Compound	Space group	Method	Enthalpy of formation [eV/atom]
Cd2SbN3	Cmc21, orthorhombic	r²SCAN+rVV10	0.25
Ba3(BO3)P	P63/mmc, hexagonal	r²SCAN	-2.50